Simulation summary

Calculations on a near-interfacial H_i defect in the a-Al2O3/single-layer MoS2 heterostructure (5.7 Å inside a-Al2O3 from interface 2, coordinated by 1 O (q = +1) or 2 Al (q = -1)) with TASK (remark: one site in one model; shallow levels aren't counted; its depth differs with its charge) yield an equilibrium defect charge for any Fermi-level position within the band gap of monolayer MoS2 of 1 e.